1. TiMg30CaO32 (space group P4/mmm): r2SCAN+U, at 0 K, by one route spontaneous polarization 0 μC cm⁻²
2. Ga3AlN4 (space group Cm): r2SCAN meta-GGA static dielectric constant ε0 9